Compound & Symmetry & Method & Total magnetic moment per atom [μB per atom] & experiment \\
\hline
B20 MnSi & P213 & r2SCAN+D3 & 1.00 & saturation moment per atom = 0.2 μB (magnetization measurement) \\